Calculated properties

compound	space group	case	functional	remark	result
Ag₂Al₃	No. 164	-	PET-MAD-S 1.6 (machine-learned potential)	-	volume 17.8 Å³/atom
CaMnAsH	No. 129	neutral vacancy on the H sublattice, 32-atom supercell, referenced to the pure elements	DFT-LDA	doubtful: it includes the strain energy of another functional's geometry	formation energy 0.91 eV
RhTeBr	No. 12	-	PET-OMAD-S+D3(BJ) (machine-learned potential)	doubtful: it relaxed to a cell whose proportions differ from the given one's by over 8%	bulk modulus 56 GPa
Ag₂CuVTe₄	No. 111	-	PBEsol+DMFT	-	calculated band gap 0.24 eV
Cd₄MnS₄Se	No. 82	-	MACE-MPA-0 (machine-learned potential)	-	volume 26.1 Å³/atom
Sc₅Bi (100) surface	No. 65	d_slab = 8.9 Å	DFT-LDA	-	calculated band gap 0.00 eV
BaIn2Sb	P4mm	-	r2SCAN meta-GGA	-	lattice constant a 4.594 Å; lattice constant c 6.444 Å
Cu2SiS3	Cmc21	(110) surface, 5.4 Å film	HSE06+BSE	-	binding energy of the lowest direct exciton 0.992 eV; energy of the lowest bright exciton 1.475 eV